Computed values

- single Ag adatom at a densely packed step edge of Cu(100): RPBE (remark: the same calculation in r2SCAN+rVV10 missed its lab check on barriers) upper-terrace diffusion barrier (hopping) 0.336 eV, edge-diffusion activation barrier at the lower step edge (hop mechanism) 0.190 eV, downhill hopping barrier across the step, from the upper edge 0.494 eV, E_ES (hopping), descent saddle relative to terrace saddle 0.205 eV, step-descent barrier by exchange, from the upper step edge 0.692 eV, ES barrier for descent by exchange, E_saddle(step) − E_saddle(terrace) 0.403 eV
- lone Mo adatom on stepped Ir(111) at the B step (triangular microfacet): RPBE (remark: the same calculation in r2SCAN+rVV10 missed its lab check on barriers) upper-terrace diffusion barrier (hopping) 0.558 eV, edge-diffusion activation barrier at the lower step edge (hop mechanism) 0.743 eV, downhill hopping barrier across the step, from the upper edge 0.525 eV, E_ES (hopping), descent saddle relative to terrace saddle 0.128 eV, step-descent barrier by exchange, from the upper step edge 0.348 eV, ES barrier for descent by exchange, E_saddle(step) − E_saddle(terrace) -0.050 eV
- single Ru adatom at a densely packed step edge of Rh(100): r2SCAN+rVV10 (remark: this method missed its lab check on barriers; the program warned about an electronic state; functionals disagree on its spin; the slab's magnetism may be an artefact) upper-terrace diffusion barrier (hopping) 1.062 eV, edge-diffusion activation barrier at the lower step edge (hop mechanism) 0.789 eV, downhill hopping barrier across the step, from the upper edge 1.447 eV, E_ES (hopping), descent saddle relative to terrace saddle 0.563 eV, step-descent barrier by exchange, from the upper step edge 0.929 eV, ES barrier for descent by exchange, E_saddle(step) − E_saddle(terrace) 0.046 eV
- isolated Ru adatom at the A-type step (square microfacet) of Ru(0001), with every third edge site occupied by In: RPBE (remark: the same calculation in r2SCAN+rVV10 missed its lab check on barriers; the adatom is metastable, as it's lower once it enters or rearranges the surface; the added element's arrangement is assumed) upper-terrace diffusion barrier (hopping) 0.817 eV, edge-diffusion activation barrier at the lower step edge (hop mechanism) 1.400 eV, downhill hopping barrier across the step, from the upper edge 0.848 eV, E_ES (hopping), descent saddle relative to terrace saddle 0.326 eV, step-descent barrier by exchange, from the upper step edge 0.493 eV, ES barrier for descent by exchange, E_saddle(step) − E_saddle(terrace) -0.029 eV